First-principles data

Compound & Case & Functional & Remark & Quadrupole coupling C_Q of ⁶⁷Zn [MHz] & Field-gradient asymmetry η \\
\hline
amorphous InGaZnO4 (cooled at 3 K/ps) & Zn atom (bonded to 4 O; 3.02 Å from the defect) at interstitial H (charge -1; as H on metal; nearest metals Ga at 1.6 Å, Zn at 2.0 Å, Ga at 2.7 Å, Ga at 2.8 Å and Zn at 3.0 Å) & r²SCAN & such values missed their lab check; a learned potential made the glass; usually not the lowest form at this charge & -24.7 & 0.80 \\